[HSEsol] Ag₂LiS₃SeV (Cm, no. 8) (remark: doubtful: it includes the strain energy of another functional's geometry): ΔE_mix vs. R3m Ag₃VS₃Se and R3m Li₃VS₃Se = -12.89 meV per atom